monoclinic Ta4GaInTe4 (C2/m) by r2SCAN meta-GGA (remark: metallic, and in good metals electrons carry most of the heat) -> Debye velocity vD 1.32 km/s, max. P-wave velocity VP over all directions 4.66 km/s, min. single-crystal sound speed (all directions) 0.84 km/s, longitudinal acoustic impedance of the polycrystalline aggregate 21.5 MRayl, Cahill–Watson–Pohl κL,min at T = 300 K 0.32 W/m·K
orthorhombic Ti4MgN5(105) (Immm) by r2SCAN meta-GGA -> vacuum work function 2.83 eV
hexagonal PdScB3 (P-6m2) by DFT (PBEsol) -> ΔHf -0.53 eV/atom
monoclinic ordered RuSe1.5S0.5 (P21) by HSE06 hybrid DFT -> computed smallest direct band-gap energy Eg,dir 1.44 eV, computed Eg (with SOC) 1.24 eV